Computed values

GGA-PBEsol run on ScCuSe2, (110)-oriented film, about 11 Å thick (on the ordered crystal's own axes), with S for the outermost Se finished: mean distance to the nearest neighbour = 2.365 Å, height between the outermost atoms = 10.09 Å, distance from a replaced site to the nearest atom of the rest of the film = 2.211 Å
r²SCAN run on ScAlGe in Cmcm, (100) surface, 3.9 Å film finished: mean distance to the nearest neighbour = 2.641 Å, distance between the film's outermost nuclei = 2.130 Å, shortest distance between two atoms = 2.610 Å
r²SCAN run on orthorhombic CaZn2AlSi(100) surface in #44, 12.0 Å film finished: mean distance to the nearest neighbour = 2.601 Å, distance between the film's outermost nuclei = 10.39 Å, shortest distance between two atoms = 2.404 Å
GGA-PBEsol run on Cu2Al, (001)-oriented film, about 8 Å thick ({0001} on the underlying hexagonal axes), with In for the outermost Al finished: mean distance to the nearest neighbour = 2.555 Å, height between the outermost atoms = 7.487 Å, distance from a replaced site to the nearest atom of the rest of the film = 2.627 Å
GGA-PBEsol run on tetragonal IrIn2(101) surface in #140, 12.8 Å film finished: mean distance to the nearest neighbour = 2.699 Å, distance between the film's outermost nuclei = 11.54 Å, shortest distance between two atoms = 2.654 Å
r²SCAN run on monoclinic PtPd3Ag2(001) surface in #11, 8.4 Å film finished: mean distance to the nearest neighbour = 2.726 Å, distance between the film's outermost nuclei = 7.132 Å, shortest distance between two atoms = 2.688 Å
r²SCAN run on tetragonal Pd4In3Al(110) surface in #123, 4.4 Å film finished: mean distance to the nearest neighbour = 2.700 Å, distance between the film's outermost nuclei = 2.553 Å, shortest distance between two atoms = 2.538 Å
r²SCAN run on hexagonal BaRh2Sn(10-10) surface in #194, 11.8 Å film finished: mean distance to the nearest neighbour = 2.741 Å, distance between the film's outermost nuclei = 10.38 Å, shortest distance between two atoms = 2.586 Å